Calculated properties

initially bare HfN(100), after adsorbing 2.5 F per nm², reaction HF(g) → F(surface) + 1/2 H2(g), 0.81 nm² cell
functional: r2SCAN+rVV10
remark: not checked against measurements
mean reaction energy between zero coverage and this coverage: -2.71 eV

α-quartz SiO2(10-10) with 7.6 vicinal silanols per nm², after adsorbing 0.8 HF per nm², reaction HF(g) → HF(surface, split or whole), 1.31 nm² cell
functional: (RPA+rSE)@PBEsol//r2SCAN+rVV10
remark: not checked against measurements
mean reaction energy between zero coverage and this coverage: -0.82 eV

initially unpassivated, dimerized germanium (100) in the buckled p(2×2) structure, after adsorbing 1.6 iodine atoms per nm², reaction I(g) → I(surface), 1.28 nm² cell
functional: r2SCAN+rVV10
remark: this method missed its lab check on metals
mean reaction energy between zero coverage and this coverage: -2.73 eV

clean Co(0001) surface after uptake of 14.3 H atoms/nm², reaction H(g) → H(surface), 0.63 nm² cell
functional: rev-vdW-DF2//r2SCAN+rVV10
remark: r2SCAN+rVV10 missed its lab check
mean reaction energy between zero coverage and this coverage: -2.92 eV

hydroxylated monoclinic ZrO2(001), with 7.5 bridging OH per nm², after replacing 1.9 OH per nm² by Br, reaction OH(surface) + 1/2 Br2(g) → Br(surface) + 1/2 O2(g) + 1/2 H2(g), 1.07 nm² cell
functional: HSE06//r2SCAN+rVV10
remark: not checked against measurements
mean reaction energy between zero coverage and this coverage: 2.04 eV

H-terminated 4H-SiC(000-1) (one H per top C atom) after adsorption of 6.1 O per nm², reaction O(g) → O(surface), 0.98 nm² cell
functional: r2SCAN+rVV10
remark: this method missed its lab check on metals; a rebuilt layer, which a real surface needn't reach; on the hexagonally stacked one of this polytype's two terraces; this coverage is unstable against its neighbours, or a lower structure was missed
mean reaction energy between zero coverage and this coverage: -5.22 eV

initially bare α-MoO3(010), after replacing 5.4 O per nm² by S, reaction O(surface) + 1/2 S2(g) → S(surface) + 1/2 O2(g), 1.29 nm² cell
functional: HSE06//r2SCAN+rVV10
remark: not checked against measurements; the slab may be too thin
mean reaction energy between zero coverage and this coverage: 1.62 eV

hexagonal La2O3(0001) surface, bare to begin with, after 5.8 O per nm² were each replaced by 2 Br, reaction O(surface) + 2 HBr(g) → 2 Br(surface) + H2O(g), 1.20 nm² cell
functional: rev-vdW-DF2//r2SCAN+rVV10
remark: not checked against measurements; a rebuilt layer, which a real surface needn't reach
mean reaction energy between zero coverage and this coverage: -2.69 eV
interval-averaged reaction energy (coverage from 3.3/nm² to the current coverage): -2.63 eV

surface obtained from bare monoclinic WO3(001) by removing 2.8 O per nm² and filling the vacated sites with S, reaction O(surface) + H2S(g) → S(surface) + H2O(g), 1.08 nm² cell
functional: HSE06//r2SCAN+rVV10
remark: not checked against measurements
mean reaction energy between zero coverage and this coverage: 0.13 eV
interval-averaged reaction energy (coverage from 1.8/nm² to the current coverage): 0.14 eV

anatase TiO2(001) following replacement of oxygen by fluorine on the bare surface, 7.0 O/nm² removed and 2 F added per O, reaction O(surface) + 2 HF(g) → 2 F(surface) + H2O(g), 1.28 nm² cell
functional: RPA@PBEsol//r2SCAN+rVV10
remark: not checked against measurements; the starting surface has a lower form
mean reaction energy between zero coverage and this coverage: -1.51 eV

rearranged form of bare C54-TiSi2(001), after adsorbing 0.6 I per nm², reaction I(g) → I(surface), 1.57 nm² cell
functional: RPBE//r2SCAN+rVV10
remark: not checked against measurements
mean reaction energy between zero coverage and this coverage: -2.39 eV

HF/SnO2(110) (rutile, 2.3 molecules nm⁻² adsorbed on the clean surface), reaction HF(g) → HF(surface, split or whole), 1.29 nm² cell
functional: RPBE//r2SCAN+rVV10
remark: not checked against measurements; sensitive to the slab's thickness
mean reaction energy between zero coverage and this coverage: -1.48 eV
interval-averaged reaction energy (coverage from 1.6/nm² to the current coverage): -1.43 eV

clean Mo(211) surface after uptake of 6.2 Br atoms/nm², reaction Br(g) → Br(surface), 0.97 nm² cell
functional: RPBE//r2SCAN+rVV10
remark: r2SCAN+rVV10 missed its lab check; r2SCAN+rVV10's magnetism here may be an artefact
mean reaction energy between zero coverage and this coverage: -3.45 eV

rearranged, otherwise bare β-Si3N4(0001) slab with H adatoms at an areal density of 9.3 nm⁻², reaction 1/2 H2(g) → H(surface), 1.50 nm² cell
functional: rev-vdW-DF2//r2SCAN+rVV10
remark: not checked against measurements; a rebuilt layer, which a real surface needn't reach; its edge-sharing tetrahedra may be unusually reactive
mean reaction energy between zero coverage and this coverage: -1.16 eV
interval-averaged reaction energy (coverage from 5.3/nm² to the current coverage): -1.12 eV

initially bare α-Al2O3(1-102), after replacing 6.6 O per nm² by S, reaction O(surface) + H2S(g) → S(surface) + H2O(g), 1.22 nm² cell
functional: r2SCAN+rVV10
remark: not checked against measurements; a rebuilt layer, which a real surface needn't reach
mean reaction energy between zero coverage and this coverage: 0.77 eV
interval-averaged reaction energy (coverage from 4.1/nm² to the current coverage): 0.87 eV

clean Ir(100) surface after uptake of 13.6 S atoms/nm², reaction S(g) → S(surface), 1.18 nm² cell
functional: r2SCAN+rVV10
remark: this method missed its lab check; a rebuilt layer, which a real surface needn't reach
mean reaction energy between zero coverage and this coverage: -4.48 eV

initially clean (100) surface of ZrN after 4.8 N per nm² have each been replaced by 3 F, reaction N(surface) + 3/2 F2(g) → 3 F(surface) + 1/2 N2(g), 0.84 nm² cell
functional: RPBE//r2SCAN+rVV10
remark: not checked against measurements; a rebuilt layer, which a real surface needn't reach; its electronic state is in doubt
mean reaction energy between zero coverage and this coverage: -10.73 eV

clean Nb(110) surface after uptake of 3.3 N atoms/nm², reaction NH3(g) → N(surface) + 3/2 H2(g), 0.92 nm² cell
functional: RPBE//r2SCAN+rVV10
remark: r2SCAN+rVV10 missed its lab check
mean reaction energy between zero coverage and this coverage: -1.44 eV

clean Pd(100) surface after uptake of 13.2 Cl atoms/nm², reaction 1/2 Cl2(g) → Cl(surface), 1.21 nm² cell
functional: RPBE//r2SCAN+rVV10
remark: r2SCAN+rVV10 missed its lab check; a rebuilt layer, which a real surface needn't reach; its electronic state is in doubt; r2SCAN+rVV10's magnetism here may be an artefact
mean reaction energy between zero coverage and this coverage: -0.79 eV
interval-averaged reaction energy (coverage from 9.9/nm² to the current coverage): -0.81 eV

initially bare Rh(100), after adsorbing 3.5 N per nm², reaction N(g) → N(surface), 1.15 nm² cell
functional: rev-vdW-DF2//r2SCAN+rVV10
remark: r2SCAN+rVV10 missed its lab check
mean reaction energy between zero coverage and this coverage: -5.75 eV

clean Au(111) surface after uptake of 4.6 F atoms/nm², reaction HF(g) → F(surface) + 1/2 H2(g), 0.87 nm² cell
functional: r2SCAN+rVV10
remark: this method missed its lab check
mean reaction energy between zero coverage and this coverage: 0.86 eV

initially bare Ru(10-10), after adsorbing 8.7 Cl per nm², reaction 1/2 Cl2(g) → Cl(surface), 0.92 nm² cell
functional: rev-vdW-DF2//r2SCAN+rVV10
remark: r2SCAN+rVV10 missed its lab check; r2SCAN+rVV10's magnetism here may be an artefact
mean reaction energy between zero coverage and this coverage: -2.36 eV
interval-averaged reaction energy (coverage from 6.5/nm² to the current coverage): -2.08 eV

(111) surface of cubic bixbyite Y2O3, initially clean, after substitution of 2 Br for each of 0.5 O atoms per nm², reaction O(surface) + 2 HBr(g) → 2 Br(surface) + H2O(g), 1.94 nm² cell
functional: (RPA+rSE)@PBEsol//r2SCAN+rVV10
remark: not checked against measurements; rSE may overbind here
mean reaction energy between zero coverage and this coverage: -3.78 eV

initially bare Si(111)-(2×2) adatom–rest-atom surface after adsorption of 5.9 HCl per nm², reaction HCl(g) → HCl(surface, split or whole), 1.53 nm² cell
functional: rev-vdW-DF2//r2SCAN+rVV10
remark: r2SCAN+rVV10 missed its lab check on metals; a rebuilt layer, which a real surface needn't reach
mean reaction energy between zero coverage and this coverage: -2.13 eV
interval-averaged reaction energy (coverage from 3.9/nm² to the current coverage): -1.37 eV

diamond(100)-(2×1), with one H on each dimer atom, after replacing 7.9 H per nm² by Br, reaction H(surface) + 1/2 Br2(g) → Br(surface) + 1/2 H2(g), 1.01 nm² cell
functional: rev-vdW-DF2//r2SCAN+rVV10
remark: r2SCAN+rVV10 missed its lab check on metals
mean reaction energy between zero coverage and this coverage: 0.29 eV

initially bare Ag(111), after adsorbing 13.9 N per nm², reaction 1/2 N2(g) → N(surface), 0.86 nm² cell
functional: rev-vdW-DF2//r2SCAN+rVV10
remark: r2SCAN+rVV10 missed its lab check; a rebuilt layer, which a real surface needn't reach; the slab may be too thin
mean reaction energy between zero coverage and this coverage: 2.65 eV
interval-averaged reaction energy (coverage from 10.4/nm² to the current coverage): 2.99 eV

AlN(0001) with 0.75 ML F (relative to top-layer Al) and 4.0 HF nm⁻² adsorbed, reaction HF(g) → HF(surface, split or whole), 1.00 nm² cell
functional: rev-vdW-DF2//r2SCAN+rVV10
remark: not checked against measurements; a rebuilt layer, which a real surface needn't reach; the polar slab has an unscreened field
mean reaction energy between zero coverage and this coverage: -2.04 eV
interval-averaged reaction energy (coverage from 2.0/nm² to the current coverage): -2.23 eV

initially bare W(100), after adsorbing 10.0 F per nm², reaction HF(g) → F(surface) + 1/2 H2(g), 0.80 nm² cell
functional: RPBE//r2SCAN+rVV10
remark: r2SCAN+rVV10 missed its lab check; r2SCAN+rVV10's magnetism here may be an artefact
mean reaction energy between zero coverage and this coverage: -1.57 eV

fluorinated monoclinic HfO2(001), with 7.6 bridging F per nm², after replacing 2.8 O per nm² by 2 F each, reaction O(surface) + F2(g) → 2 F(surface) + 1/2 O2(g), 1.05 nm² cell
functional: HSE06//r2SCAN+rVV10
remark: not checked against measurements; a rebuilt layer, which a real surface needn't reach; the starting surface has a lower form
mean reaction energy between zero coverage and this coverage: -4.81 eV

initially clean Cu2O(111) with 4.8 adsorbed HCl molecules per nm², reaction HCl(g) → HCl(surface, split or whole), 1.24 nm² cell
functional: HSE06//r2SCAN+rVV10
remark: not checked against measurements; a rebuilt layer, which a real surface needn't reach
mean reaction energy between zero coverage and this coverage: -1.62 eV
interval-averaged reaction energy (coverage from 2.4/nm² to the current coverage): -1.14 eV

initially clean NiSi(010) (Pnma setting, b the shortest axis) after adsorption of 14.2 O/nm², reaction O(g) → O(surface), 1.13 nm² cell
functional: r2SCAN+rVV10
remark: not checked against measurements; a rebuilt layer, which a real surface needn't reach; the starting surface has a lower form
mean reaction energy between zero coverage and this coverage: -6.96 eV

F-for-NH2 exchanged GaN(10-10) at 2.0 per nm², with one NH2 on each top Ga and one H on each top N before the exchange, reaction NH2(surface) + HF(g) → F(surface) + NH3(g), 0.99 nm² cell
functional: HSE06//r2SCAN+rVV10
remark: not checked against measurements
mean reaction energy between zero coverage and this coverage: -1.00 eV
interval-averaged reaction energy (coverage from 1.0/nm² to the current coverage): -1.01 eV